Calculated properties

crystal & symmetry & case & functional & remark & work function [eV] \\
\hline
AuBiAsBr & R3m & sheet, 2 layers & revPBE+D3(BJ) & doubtful & 5.31 \\
SnGeTe$_3$Se & - & sheet & hybrid DFT (HSE06) & doubtful: this k-mesh is coarse for a metal & 5.21 \\
CaPd2Si2 & I4/mmm & (100) surface, 6.2 Å film & DFT-PBEsol & - & 4.01 \\
PtPb & - & (10-10) film, thickness ~11 Å, Sb replacing the outermost Pb atoms & DFT-PBE & - & 4.72 \\